Crystal & Symmetry & Case & Theory & Cell volume per atom [Å3/atom] \\
\hline
MoMn3AlAs4 & P21/m & - & r2SCAN+rVV10 & 16.4 \\
GaO & Pbca & no spin & r2SCAN & 14.3 \\
ScAlNb$_2$Te$_6$ & P3m1, No. 156 & - & r2SCAN+rVV10 & 28.3 \\
Ni$_3$O$_4$ & Cmmm, No. 65 & - & r2SCAN+U & 9.9 \\
Al$_3$NTe$_3$ & Cm, No. 8 & - & r2SCAN+rVV10 & 26.4 \\
BiCo$_2$GaO$_5$ & P2$_1$/c, No. 14 & - & r2SCAN+U+rVV10 & 13.1 \\
LiFe(SO$_4$)F & P2$_1$/c, No. 14 & - & r2SCAN+U & 11.8 \\
Ni$_5$PdO$_8$ & Pmmm, No. 47 & - & r2SCAN & 10.2 \\
In$_4$C & P-3m1, No. 164 & - & r2SCAN & 25.0 \\
TiWN$_3$ & C2/c, No. 15 & - & r2SCAN & 11.0 \\
CsFe$_4$S$_8$ & P1, No. 1 & - & r2SCAN & 28.5 \\
SrMn$_3$O$_4$ & Cm, No. 8 & - & r2SCAN+U & 13.7 \\